GaAs (space group F-43m), perfect 60° dislocation, Burgers vector 1/2⟨110⟩, line along ⟨110⟩, glide plane (111), core structure: Ga core: glide set, with a 5/7 ring and a single period; As core: glide set, with a 5/7 ring and its core atoms paired along the line, dipole array with cores 20 Å apart / r2SCAN (remark: not checked against measurements) / dislocation core energy per unit length (core radius r_c = b), average of the As and Ga cores: 0.326 eV/Å / dislocation line energy (core + elastic), average of the As and Ga cores: 0.979 eV/Å / prelogarithmic energy factor: 0.461 eV/Å / excess volume per unit length, mean of the As and Ga cores: 2.0 Å³/Å